According to TASK, orthorhombic WO3 in #60 (under uniaxial strain of +3.6% in the [001] direction) (remark: doubtful) has a harmonic average of the effective mass of holes over crystal directions of 1.587 m0.

At the MS-B86bl level, MnK2GeF6 in #148 shows a harmonic average of the effective mass of holes over crystal directions of 0.789 m0 and a maximum local spin moment of 4.594 μB.

According to HSE06, ilmenite-type SnCaO3 (+0.75% [0001]/[1-100] shear strain) (remark: doubtful) has a harmonic average of the effective mass of holes over crystal directions of 2.144 m0.

According to LDA, CF4 in C2/c (remark: doubtful) has a harmonic average of the effective mass of holes over crystal directions of 6.914 m0.

At the r²SCAN+D3(BJ) level, CHN5O3 in Cc (remark: doubtful) shows a harmonic average of the effective mass of holes over crystal directions of 4.066 m0.

At the PBEsol level, Rb2Ga2As2O in C2/m (remark: doubtful) shows a harmonic average of the effective mass of holes over crystal directions of 0.342 m0.

At the r²SCAN+D3(BJ) level, C22H12N2O2S in #2 (at a pressure of 0.5 GPa) (remark: doubtful: the cell isn't fully relaxed) shows a harmonic average of the effective mass of holes over crystal directions of 5.528 m0.

According to optB86b-vdW, CO2 in Cmce (at 2 GPa) has a harmonic average of the effective mass of holes over crystal directions of 2.422 m0.